KBiTi2O6 in Fm-3m, at 8 GPa by r²SCAN => electron band mass 0.30 m_e
AgAlS2 in P3m1, #156, +2% uniaxial strain along [1-100], other dimensions held by r²SCAN => lowest ω_opt(Γ) (< 0 if imaginary) 27.23 cm⁻¹, average high-frequency dielectric constant 6.757, orientationally averaged refractive index in the long-wavelength limit 2.599 [experiment: unstrained AgAlS2 (chalcopyrite, I-42d): refractive index 2.3]
In2MnFeO6 in P-6m2, #187, +2.25% shear strain between [0001] and [1-100] by LDA => maximum site-projected spin moment 4.072 μB
NaInBr4 in P3m1, -1.5% uniaxial strain along [11-20], other dimensions held by HSE06 => theoretical band-gap energy 0.5 eV
Na3Sb in P63/mmc, #194, on the lattice of Na3As by r²SCAN+rVV10 => theoretical smallest direct gap 1.475 eV [experiment: Na3Sb (hexagonal, Na3As type, P63/mmc): band gap 1.1 eV (n-type)]
As4S4TeSe in Imm2, #44, +3% uniaxial strain along [100], other dimensions held by LDA => theoretical smallest direct gap 1.521 eV
Ti2N in P-3m1, #164 by GFN1-xTB (tight binding) => lowest ω_opt(Γ) (< 0 if imaginary) 173.7 cm⁻¹
fluorite-type PtAl2 in Fm-3m, #225, +2% biaxial strain in the (001) plane, other dimensions held by GGA-PBEsol => lowest ω_opt(Γ) (< 0 if imaginary) 217.5 cm⁻¹
HfVO4 in P-421m, #113, spins ferromagnetic by GGA-PBE => density of states within about 0.4 eV of the Fermi energy 0.354 states/eV per atom, electron spin polarization in an energy window around E_F 97.51 %, maximum site-projected spin moment 0.805 μB
Ba3ZrTi2O9 in Amm2 by r²SCAN (remark: doubtful: it includes the strain energy of another functional's geometry) => E_f -3.5 eV per atom
Ti2NbCN2 in Imm2, #44 by GGA-PBE => E_f -1.5 eV per atom
chalcopyrite CdGeP2 in I-42d by r²SCAN => theoretical density 4.564 g/cc, mean distance to the closest neighbouring atom 2.393 Å, cell length a 5.761 Å, unit-cell edge length c 10.83 Å, average P-site bond length (4 nearest neighbors) 2.451 Å [experiment: density 4.48 g/cm³ (chalcopyrite), a = 5.741, c = 10.775 Å (chalcopyrite, 298 K)]
MgAl in R-3m, #166, -3% uniaxial strain along [1-100] by r²SCAN => atomic volume 19 Å3/atom
InBN2 in R3m, #160, at 10 GPa by r²SCAN => electron band mass 0.22 m_e
simple cubic As by LDA => bulk modulus K 95 GPa [experiment: As (R-3m): bulk modulus 59 GPa]
ZnF2 in Fm-3m, #225, at 2.5 GPa by GGA-PBEsol => theoretical density 5.628 g/cc, mean distance to the closest neighbouring atom 2.148 Å, closest interatomic contact involving zinc 2.148 Å [experiment: ZnF2 (rutile, P42/mnm) at ambient pressure: density 4.95 g/cm³ (296 K, X-ray density)]